With r2SCAN+D3(BJ), we obtain for As4Se2S in R-3m (at 1.5 gigapascals) a lowest Γ-point phonon frequency excluding acoustic modes (imaginary reported as negative) of 30.93 cm-1. Calculations on V2AlC MAX phase in P63/mmc (-3% uniaxial strain along [11-20], other dimensions held) with r2SCAN+D3(BJ)-ATM yield a density of states within about 0.2 eV of the Fermi energy of 0.500 states/eV per atom, an energy relative to the unstrained structure of 12.72 meV per atom and a uniaxial normal stress (compression negative) of -11.84 GPa.